TiWSi (Pnma), neutral antisite Si on the W sublattice, 24-atom cell, from the pure elements
functional: PET-OMAD-S (machine-learned potential)
formation energy: 0.73 eV

ScHf3N4 (Pm-3m), neutral N vacancy (next to 6 Hf), 32-atom cell, from the pure elements
functional: PET-OMat-S (machine-learned potential)
formation energy: 3.74 eV

K2AuAgO4 (Amm2), neutral Au vacancy, 32-atom cell, from the pure elements
functional: WC
remark: doubtful: it includes the strain energy of another functional's geometry
formation energy: 4.03 eV

TaNi6Ga (P-6m2), neutral Ni vacancy (site 1 of 2), 24-atom cell, from the pure elements
functional: HSE06
remark: doubtful: it includes the strain energy of another functional's geometry
formation energy: 1.61 eV

CuGaSiSe4 (I-4), neutral Li interstitial defect, 35-atom cell, from the pure elements
functional: LDA
remark: doubtful: it includes the strain energy of another functional's geometry
formation energy: -0.67 eV

Pd3Ni3GeSi5 (P4mm), neutral O interstitial, 48-atom cell, from the pure elements
functional: r²SCAN
formation energy: 0.36 eV

InGaSeTe (R3m), neutral In vacancy (next to 1 Ga and 3 Te), 32-atom cell, from the pure elements
functional: rev-vdW-DF2
formation energy: 2.04 eV

Sc3Ir3BGe2 (P31m), neutral antisite Ge on the Ir sublattice, 27-atom cell, from the pure elements
functional: r²SCAN
formation energy: 1.57 eV